HSE06 hybrid DFT run on CaMgSn in Pnma finished: calculated band gap = 0.0 eV
r2SCAN meta-GGA run on inverse Heusler Fe2GeRh finished: calculated band gap = 0.0 eV
r²SCAN+rVV10 run on K2Cu5P3 in R3m finished: calculated band gap = 0.0 eV
r2SCAN meta-GGA run on CdRbScTe3 in Cmcm, #63 (remark: without LO-TO splitting) finished: top zone-centre optical mode = 218 1/cm